Simulation summary

G0W0@ωB97X-D3(BJ)//ωB97X-D3(BJ) predicts that gaseous IrF3(NH2) (name: amidotrifluoroiridium) (remark: not checked against measurements) has a binding energy of occupied level 13, counted from the highest, with levels of like energy grouped of 15.6 eV, a binding energy of occupied level 14, counted from the highest, with levels of like energy grouped of 15.6 eV, a binding energy of occupied level 15, counted from the highest, with levels of like energy grouped of 15.7 eV, a binding energy of occupied level 16, counted from the highest, with levels of like energy grouped of 15.9 eV, a binding energy of occupied level 17, counted from the highest, with levels of like energy grouped of 16.9 eV and a binding energy of occupied level 18, counted from the highest, with levels of like energy grouped of 16.9 eV.

ωB97X-D3(BJ) predicts that gaseous Hf(CF3)(NMe2)3⁻ (doublet, anion of: tris(dimethylamido)(trifluoromethyl)hafnium) (remark: the ion is at best metastable) has a largest nitrogen–hafnium–nitrogen bond angle of 126 degrees.

PBEsol predicts that La-substituted polar orthorhombic ZrO₂ with La on 6.25% of cation sites and 1.56% of the O sites vacant to compensate it (0% biaxially strained (111) film, disorder represented by a single Zr₃₀La₂O₆₃ SQS, concerted polarization flip along the tetragonal pathway) (remark: the same calculation in r2SCAN+rVV10 missed its lab check; real films switch at far lower fields) has an ideal coercive field from the steepest point of the switching energy profile, forward of 8.8 MV/cm and an intrinsic coercive field for backward switching, from the steepest slope of the energy path of 3.4 MV/cm.

HSE06 on r2SCAN geometries gives an O atom (bonded to 4 Zn; 3.19 Å from the defect) at interstitial H (charge +1; as a hydroxyl; nearest metals Ga at 2.4 Å, Zn at 2.6 Å, Zn at 2.6 Å, Ga at 2.8 Å and Zn at 3.1 Å) in amorphous phase of In-Ga-Zn-O with 1:3:6 cation stoichiometry (remark: such values missed their lab check; a learned potential made the glass; the sign means little, as η is near 1) a C_Q(¹⁷O) of -1.82 MHz.

transition-state theory with Eckart tunneling on PBE0-D3(BJ)//ωB97X-D3(BJ) predicts that gas-phase ligand exchange between TaH₂Br₃ and AlH₃ to form TaH₃Br₂ and AlH₂Br (remark: not checked against measurements; in ωB97M-V at 300 °C it's limited by collisions, so only an upper bound; overstated, as the saddle lies below the reactants; the pair may be trapped as a complex) has a log10 k at 100 °C (high-pressure limit, k in cm³ molecule⁻¹ s⁻¹) of -9.4, a log10 k at 200 °C (high-pressure limit, k in cm³ molecule⁻¹ s⁻¹) of -9.3, a log10 k at 300 °C (high-pressure limit, k in cm³ molecule⁻¹ s⁻¹) of -9.3 and a log10 k at 400 °C (high-pressure limit, k in cm³ molecule⁻¹ s⁻¹) of -9.3.

binary-encounter-Bethe (BEB) theory on G0W0 levels//ωB97X-D3(BJ) predicts that gaseous CdCl (name: cadmium monochloride) (remark: not checked against measurements) has an electron-impact TICS at 10 eV of 0.179 Å², an electron-impact TICS at 12 eV of 0.763 Å², an electron-impact TICS at 15 eV of 2.12 Å², an electron-impact TICS at 20 eV of 3.90 Å², an electron-impact TICS at 30 eV of 6.44 Å² and an electron-impact TICS at 50 eV of 8.30 Å².

HSE06 on r2SCAN geometries gives an O atom (bonded to 3 Ga; 2.96 Å from the defect) at an O vacancy (charge 0; the missing O was bonded to 1 Ga and 2 Zn; nearest metals Ga at 1.5 Å, Zn at 1.6 Å, Zn at 1.7 Å, Zn at 3.5 Å and Zn at 3.6 Å) in amorphous Ga-Zn oxide (Ga:Zn = 1:1) (remark: such values missed their lab check; a learned potential made the glass) a C_Q(¹⁷O) of 5.84 MHz.

r2SCAN+rVV10//rev-vdW-DF2 gives the reaction Ni(EtCp)2(g) + 14 O2(g) → Ni(s) + 14 CO2(g) + 9 H2(g) (remark: this method missed its lab check, putting depositions too far uphill) a ΔE_elec of reaction of -53.63 eV, a ΔG_rxn (200 °C, each gas at 1 bar) of -58.96 eV, a ΔG_rxn (300 °C, each gas at 1 bar) of -59.81 eV and a ΔG_rxn (400 °C, each gas at 1 bar) of -60.70 eV.

r²SCAN predicts that a Re-for-Ti substitution in rutile titania (P4₂/mnm, No. 136) (spin state with total moment 1 μB for defect charge +2 and 2 μB for defect charge +1, metastable form of the defect at charge +1) (remark: depends on the cell's size; this method missed its lab check) has a trap level Et − Ev (2+/+) of 1.66 eV and a trap depth Ec − Et (2+/+) of 0.56 eV.

rev-vdW-DF2 predicts that Zr_Ti in Ti₅Si₃(0001) (Si/Ti-terminated, site depth 0.2 Å) has a height of the zirconium atom over the uppermost atoms of the pristine surface of 0.00 Å, a Zr off-centering distance of 0.19 Å, a shortest Zr–Si distance of 2.62 Å, a shortest Zr–Ti distance of 3.03 Å, a Bader effective charge of Zr of 1.01 e and a largest atomic displacement in the host lattice of 0.11 Å.

rev-vdW-DF2 gives NH₃ on F-precovered Ir(211) (12.8 F/nm²) (1.09 nm² surface supercell) (remark: the layer rearranges into a higher form than its reference, and a lower one may exist) a q_ads (Bader) of 0.38 e, an adsorption-induced work function change of 0.00 eV and a harmonic ν_max of the adsorbate of 3333 cm⁻¹.

PBE0-D3(BJ)/SMD//B3LYP-D4 predicts that the breaking of the Ga-N bond in a cluster model of GaN, GaCl₂(H₂O)-NHGa(OH)₂(H₂O), on reaction with OH⁻ in the aqueous phase (hydrolytic pathway, 1 M etchant, 3 added explicit waters) (remark: this method missed its lab check; includes the metal's uptake of water; the metal may hold too few waters; forms with a further bridge, which can be much lower, were left out) has a complexation free energy at 25 °C (reactant complex minus separated reactants) of -57.2 kJ mol⁻¹, a transition-state Gibbs energy with respect to the separated reactants (Ga–N scission, 25 °C) of 6.3 kJ mol⁻¹ and a ΔGPC relative to isolated reactants (T = 25 °C) of -65.9 kJ mol⁻¹.

PBEsol gives diffusion of the interstitial H along the (112)[1-10] symmetric tilt grain boundary in θ-CuAl2 (remark: not checked against measurements) a segregation energy relative to the same defect in bulk CuAl₂ (negative = favourable) of -0.09 eV.

PBEsol ΔSCF on r2SCAN+rVV10 geometries gives an N atom (in C2H6N; bonded to 2 C, and to In of the surface) of the adsorbed product of the step Hf(NMe2)4 → Hf(NMe2)3* + NMe2* on bare InAs (110) substrate (adsorbed at a surface density of 0.64 × 10¹⁴ per cm²) (remark: not checked against measurements; the product may have lower forms) a ΔEB(N 1s) vs. N bonded to 2 C and 1 Hf in Hf(NMe2)4(g) of -1.31 eV.

rev-vdW-DF2 gives the reaction Sc(Me-amd)Cp2* → ScCp2* + Me-amd* on Al/Sc-terminated Al3Sc(111) precovered with 6.9 H per nm² (2.03 nm² cell, Me-amd: N,N'-dimethylacetamidinate) (remark: this method missed its lab check on clean surfaces' barriers; the search may have missed a lower arrangement of the layer; any barrier to entering the layer is left out; only an estimate, as no saddle converged; further bonds break past the saddle) a transition-state energy relative to the gas-phase reactant of 0.17 eV.

LAK with a full core hole on r2SCAN geometries predicts that an O atom (neighbours Zn at 1.90 Å (which has 5 O), In at 2.13 Å (5 O), In at 2.14 Å (6 O)) in amorphous phase of In-Ga-Zn-O with 10:1:1 cation stoichiometry (quenched, defect-free, sample ID 5, 1 eV broadening applied, energy calibrant: measured ZnO peak) (remark: such values missed their lab check; a learned potential made the glass) has a location of the 5th of 5 maxima in the O K-edge absorption cross-section of 545.8 eV.

HSE06 on r2SCAN geometries gives an O atom (bonded to 3 Ga; 2.88 Å from the defect) at an O vacancy holding one H (charge -1; as H on metal; the missing O was bonded to 3 Ga; nearest metals Ga at 1.6 Å, Ga at 1.7 Å, Ga at 2.2 Å, Zn at 3.3 Å and Ga at 3.5 Å) in amorphous Ga-Zn oxide (Ga:Zn = 2:1) (remark: such values missed their lab check; a learned potential made the glass; metals trap two of the electrons) a C_Q(¹⁷O) of 5.58 MHz.

HSE06 predicts that a Ni interstitial defect in corundum (aluminium oxide) (charge +2, spin 1, about S6 symmetry, nucleus: Ni with 6 O at 1.97 Å and 2 Al at 2.24 Å, part of the defect and with the most spin) has a spin density integrated over the atom's Voronoi cell of 1.625 electrons, an integrated p spin density inside the atomic PAW sphere of -0.003 electrons and an atomic d spin population ρd (PAW sphere) of 1.619 electrons.

HSE06 gives a Ni-for-La substitution in hexagonal lanthanum(III) oxide (P3̄m1, No. 164) (total spin moment of 3 μB in the 0 charge state and 2 μB in the -1 charge state) an offset ΔQ of the potential energy curve minima for charge states 0 and -1 of 2.42 amu^½ Å and a largest shift in atomic position between the relaxed 0 and -1 charge states of 0.20 Å.

optB88-vdW//rev-vdW-DF2 gives cyclo[CH(SiCl₃)CHCHCHCH]* ⟶ cyclo[CH(SiCl₂)CHCHCHCH]* + Cl* on Mo₅Si₃(110) with Si termination (remark: not checked against measurements) a ΔrE for separately adsorbed species of -1.27 eV.

TASK predicts that a Ga vacancy near the interface of pseudomorphic Al0.5Ga0.5N on GaN(0001) (4.1 Å into the Al0.5Ga0.5N from interface 1, the Ga face, (0001), of GaN against Al0.5Ga0.5N, at a site bonded to 4 N) (remark: one site in one model; one charge is only metastable; the defect moves or rebonds away from this site; a broken-symmetry spin state; the same calculation in HSE06 missed its lab check) has a defect transition level (+2/+1) above EV of GaN of -0.61 eV.

r2SCAN+rVV10//rev-vdW-DF2 gives AlH3(N(CH3)3) adsorbed on Al/Rh-terminated RhAl(110) precovered with 3.0 CH2CHCH2 per nm² (1.01 nm² cell) (remark: the same calculation in rev-vdW-DF2 missed its lab check on clean surfaces) an adsorption energy E_ads (negative = bound) of -2.76 eV.

r2SCAN with half a core hole predicts that an O atom (neighbours Ga at 1.78 Å (which has 4 O), Ga at 1.79 Å (5 O); 2.93 Å from the defect) at an O vacancy (charge 0; the missing O was bonded to 3 Ga; nearest metals Ga at 1.4 Å, Ga at 1.5 Å, Ga at 2.1 Å, Ga at 3.2 Å and Ga at 3.3 Å) in amorphous Ga-Zn oxide (Ga:Zn = 5:1) (1 eV broadening, energy scale calibrated to ZnO's measured peak) (remark: such values missed their lab check; a learned potential made the glass) has an O K-edge XANES onset energy at σ = 0.25 Mb of 531.87 eV, a centroid energy of the O K-edge absorption spectrum between 528 and 548 eV of 539.08 eV, an O K-edge NEXAFS peak position (1st of 2) of 534.1 eV and an energy of the 2nd of 2 peaks in the O K-edge XANES of 537.9 eV.

r2SCAN+rVV10//rev-vdW-DF2 gives the reaction MoOF4* + Zn* → MoOF3* + ZnF* on Mo(110) precovered with 14.3 Zn per nm² (1.12 nm² cell) (remark: the same calculation in rev-vdW-DF2 missed its lab check on clean surfaces' barriers; the barrier may be too low, as DFT didn't follow the whole path; DFT didn't follow the whole path) a barrier height from the separately adsorbed reactants of 0.20 eV.